Simulation summary

| Formula | Symmetry | Method | Atomic volume [Å3/atom] |
|---|---|---|---|
| MgSc5Ti13N20 | P1 | r2SCAN | 10.1 |